{"compound": "NiPSe3", "space_group": "C2/m", "method": "r²SCAN+rVV10", "atomic volume [A^3/atom]": 21}
{"compound": "UFeZn2", "space_group": "P21/m", "system": "(110) surface", "method": "r2SCAN", "specific surface energy [J/m²]": 1.6}
{"compound": "GdCd3", "space_group": "P63/mmc", "method": "r2SCAN", "net magnetic moment μ [μB per atom]": 0.0}
{"compound": "PtAs2", "space_group": "Pa-3", "method": "HSE06 with spin-orbit coupling", "calculated band-gap energy [eV]": 0.6, "experimental value": "band gap = 0.5 eV"}
{"compound": "Sr3Sc4O9", "space_group": "R3", "method": "r²SCAN+rVV10", "formation energy from the elements [eV/atom]": -3.6}
{"compound": "8-manganese tetraphosphide", "space_group": "C2/c", "system": "(001) surface, non-spin-polarized", "method": "r2SCAN", "electron work function [eV]": 5.3}
{"compound": "Gd2SnI2", "space_group": "P-3m1", "method": "r²SCAN+rVV10", "net magnetic moment μ [μB per atom]": 0.0}
{"compound": "CeMo2Si2C", "space_group": "P4/mmm", "method": "PBEsol", "atomic volume [A^3/atom]": 15}
{"compound": "Ag2InAlSe4", "space_group": "I-4", "system": "(110) surface", "method": "the study of adsorption in HSE06+D4 (starting from r²SCAN's structures)", "adsorption energy of hydrogen from HSE06 with the D4 dispersion correction [eV]": -0.38}
{"compound": "hexagonal iron monogermanide", "system": "(0001) surface", "method": "BEEF-vdW, on RPBE's structures", "H adsorption energy (BEEF-vdW) [eV]": -0.54, "N adsorption energy (BEEF-vdW) [eV]": 0.17, "E_ads(H) − E_ads(N) (BEEF-vdW) [eV]": -0.70}
{"compound": "YMgZn", "space_group": "P-62m", "system": "(30-31) surface", "method": "r2SCAN", "specific surface energy [J/m²]": 1.2}
{"compound": "Na2Pb(C2O4)2", "space_group": "C2/c", "method": "HSE06", "calculated lowest direct bandgap [eV]": 4.70, "bandgap calculated with spin–orbit coupling (SOC) [eV]": 4.50}